Q: What does rev-vdW-DF2 give for the reaction AlH3Cl* → AlH2Cl* + H* on Al-terminated γ-TiAl(110)?
A: The breaking Al-H bond distance at the TS is 2.30 Å, the magnitude of the TS imaginary frequency with the slab atoms held fixed is 426 1/cm, the net QTAIM charge on the adsorbate in the transition state is -1.96 e and the zero-point energy correction to the forward activation energy is -0.07 eV.

Q: What does B2GP-PLYP-D3(BJ)//ωB97X-D3(BJ) give for the reaction Re(NH₂)(g) + e⁻ → Re⁺(g) + NH₂⁻(g) + e⁻ (remark: not checked against measurements)?
A: The 0 K thermochemical threshold energy is 9.85 eV.

Q: What does ωB97M-V/SMD//B3LYP-D4 with 12 explicit outer waters give for aqueous-phase [Ga(C₄H₃O₆)(H₂O)₃] (octahedral, singlet, ligand bound by 1 alcohol O and 2 carboxyl O, protonated at alcohol O; ligand, in any protonation state: L-tartrate)?
A: The total IAO charge on the outer water molecules is 0.19 e.

Q: What does CCSD(T)//PBE0-D3(BJ) give for the gas-phase reaction YCp2Ph → YCp2 + Ph (remark: not checked against measurements; the program warned about an electronic state)?
A: The DH_298 (bond dissociation enthalpy) is 349.6 kJ mol⁻¹.

Q: What does ωB97M-V//ωB97X-D3(BJ) give for the gas-phase dissociation Zr(NEtMe)⁺ (rearranged) → Zr⁺ + NEtMe (remark: not checked against measurements; an atom's spin-orbit lowering may be too small)?
A: The E_diss at 0 K is 4.29 eV.

Task: estimate the r2SCAN with semicore states result for a Ga atom (bonded to 4 O at 1.87 to 1.93 Å) in a-InGaZnO₄ cooled at a rate of 270 × 10¹² K/s (defect-free, quenched sample 8) (remark: such values missed their lab check; a learned potential made the glass).
Answer: ⁷¹Ga quadrupolar coupling constant C_Q -26.0 MHz

Q: What does HSE give for C on O's site in monoclinic HfO2 (P21/c) (on the O site with 4 Hf neighbours at a mean 2.20 Å, net spin 0 μB at charge 0 and 1 μB at charge -1) (remark: one charge is never the lowest (negative U); a lower electronic state was found; other motions may carry the capture; the carrier changes its orbital on the way; one vibration describes it poorly; the host also self-traps holes; from an extrapolated curve; such barriers missed their lab check, and real ones can be far lower)?
A: The Marcus-theory energy barrier to hole capture, initial charge -1 is 0.00 eV.

Q: What does rev-vdW-DF2 give for a 2-atom Mo cluster on α-cristobalite SiO2(101) with 4.9 Si-H per nm² (unreacted with the surface) (remark: the same calculation in r2SCAN+rVV10 missed its lab check; rests on an intact structure that is metastable against reacting with the surface)?
A: The energy of the heaped or upright form less the flat-lying form is 0.08 eV.

Task: estimate the DFT-LDA result for Al-substituted polar orthorhombic HfO₂ with Al on 6.25% of cation sites and 1.56% of the O sites vacant to compensate it (clamped to the polar phase's (111) plane at -2% biaxial strain, in its own lowest orientation, one quasi-random Hf30Al2O63 cell) (remark: not checked against measurements; the best-oriented polar phase is strongly distorted).
Answer: shortest cell edge in the pseudocubic setting 4.971 Å, intermediate pseudocubic lattice parameter 4.983 Å and largest pseudocubic lattice parameter 5.137 Å

Q: What does transition-state theory on r2SCAN+rVV10 give for the reaction SiH2(NEt2)2 → SiH2(NEt2)2* (between the inhibitors; SiH2(NEt2)2 = bis(diethylamino)silane) at a full inhibitor layer of (dimethylamino)trimethylsilane (bound by SiMe3(NMe2) → SiC5H14N* + ½ H2; 1.9 per nm²) on clean ruthenium (0001) surface (1.57 nm² cell, gas at 10 Pa) (remark: not checked against measurements; from a constrained structure, not a true saddle; the inhibitors move aside, over an unknown barrier; the top may be a constrained point on the way into the layer; with estimated vibrations)?
A: The log10 of the prefactor of the reaction from the adsorbed state in s⁻¹ at 250 °C is 12.1 and the lg(k/s⁻¹) for the reaction starting from the adsorbed state, 250 °C is 5.7.

Q: What does r2SCAN+rVV10 give for polar orthorhombic (Pca21) ZrO2 with Ga on 3.12% of the cation sites, Sc on 3.12% of the cation sites and compensating vacancies on 1.56% of the O sites (stress-free, one quasi-random Zr30GaScO63 cell) (remark: not checked against measurements)?
A: The BH is 205 GPa and the polycrystalline shear modulus in the Hill approximation is 98 GPa.

Task: estimate the scalar-relativistic PBE0 result for a pair of neutral Ne and Ni atoms in vacuum (lowest electronic state found, relative to the separate atoms) (remark: not checked against measurements).
Answer: interatomic potential energy U(r) at r = 0.15 Å 9540.1 eV, interatomic potential energy U(r) at r = 0.2 Å 5415.9 eV, interatomic potential energy U(r) at r = 0.25 Å 3401.5 eV, interatomic potential energy U(r) at r = 0.3 Å 2299.0 eV, interatomic potential energy U(r) at r = 0.35 Å 1552.3 eV and interatomic potential energy U(r) at r = 0.4 Å 1061.9 eV

Q: What does r2SCAN+rVV10//rev-vdW-DF2 give for the elementary step CH₃C(CH₂)CH₃* → CH₃C(CH)CH₃* + H* at the Al/Co-terminated (110) surface of CoAl (remark: not checked against measurements; the slab's lower magnetic state isn't used)?
A: The ΔrE for separately adsorbed species is -0.20 eV.

Q: What does HSE give for interstitial H near the interface of pseudomorphic Si₀.₇₅Ge₀.₂₅ on Si(001) (4.1 Å into the Si0.75Ge0.25 from interface 1, bonded to 1 Ge + 1 Si at charge +1, bonded to 1 Si at charge -1) (remark: one site in one model)?
A: The spin-only total magnetic moment of the supercell, charge state 0 is 1 Bohr magnetons, the distance from the H atom to its nearest bonded neighbor, Si, in the 0 charge state is 1.629 Å, the intrinsic atomic orbital charge, H atom, q = 0 is -0.11 e and the peak single-atom spin from Hirshfeld population analysis, on Si, in the 0 charge state is 0.18 Bohr magnetons.

Task: estimate the PBEsol + Boltzmann transport with a constant mean free path result for LiTi3S6 (P-3m1) (r2SCAN structure) (remark: not checked against measurements; without dispersion, so weakly bound layers or chains may lie too far apart).
Answer: three-axis average of the transverse orbital MR at a field-mean free path product of 100 T nm 1.8 %, three-axis average of the transverse orbital MR at a field-mean free path product of 1000 T nm 75 %, longitudinal orbital magnetoresistance Δρ/ρ at Bℓ = 100 T nm, averaged over three axes 0.63 % and longitudinal orbital magnetoresistance Δρ/ρ at Bℓ = 1000 T nm, averaged over three axes 37 %

Task: estimate the r2SCAN+rVV10//rev-vdW-DF2 result for the reaction Ni(CH3NC(CH2)NCH3)(Me-amd)* → Ni(Me-amd)* + CH3NC(CH2)NCH3* on Si-terminated NiSi2(111) (Me-amd: N,N'-dimethylacetamidinate) (remark: the same calculation in rev-vdW-DF2 missed its lab check).
Answer: activation energy from the adsorbed reactant 0.15 eV